Calculated properties

With r²SCAN+rVV10, we obtain for a freestanding (111)-oriented film of cubic HfO2 (P-43m, 5 cation layers thick) (at -1.5% biaxial strain, bare, held to its symmetry) (remark: not checked against measurements; keeps its phase only while its symmetry is held; the k-mesh can miss a band edge) a bulk-referenced electron affinity (positive polarization face) of 2.85 eV and an electron affinity from the bulk CBM at the negative polar surface of 2.93 eV.